With PBE+D3(BJ), we obtain for a sheet of rhombohedral BiSbSe₃ in R3m (3 layers thick) an energy of cleavage of 0.42 J/m2.
With PBE+D3(BJ), we obtain for a sheet of rhombohedral GaBiCS in R3m (3 layers thick) an energy of cleavage of 0.42 J/m2.
Calculations on a sheet of rhombohedral InSbSTe₂ in R3m (1L) with PBE+D3(BJ) yield an energy of cleavage of 0.41 J/m2.
Calculations on a sheet of BiInSe3 in R3m (3 layers) with PBE+D3(BJ) yield an energy of cleavage of 0.41 J/m2.